Calculated properties

Task: estimate the TASK result for an As vacancy near the interface of Al2O3 on cation-terminated In0.5Ga0.5As(001) (7.9 Å deep in In0.5Ga0.5As from its bottom cation-terminated (001) interface with Al2O3 (interface 2), site with 2 Ga and 2 In nearest neighbors) (remark: one site in one model; the same calculation in HSE06 missed its lab check).
Answer: Fermi level position above the In0.5Ga0.5As VBM where the stable charge state changes between +1 and -1 0.61 eV